Computed values

crystal, functional, remark, result
selenium ad-atom on a single freestanding sheet of 2H-phase MoS2, r²SCAN+rVV10, not checked against measurements, E^f[X^0] with μ_Se fixed at bulk elemental Se 1.18 eV
Cl on S's site beside a vacancy of S across the layer in free-standing monolayer 2H-WS2, r²SCAN+rVV10, "a lower bound, as the guest's own compounds aren't counted; not checked against measurements", "defect formation energy in the neutral charge state, W-rich limit, Cl2 gas as the Cl reservoir 1.42 eV; defect formation energy in the neutral charge state, S-rich limit, Cl2 gas as the Cl reservoir 3.96 eV"
Se-substitutional Fe in freestanding ML 2H-WSe2, r²SCAN+rVV10, "a lower bound, as the guest's own compounds aren't counted; not checked against measurements", neutral dopant formation energy in W-rich conditions with bcc Fe as the dopant reference 3.25 eV; neutral dopant formation energy in Se-rich conditions with bcc Fe as the dopant reference 4.06 eV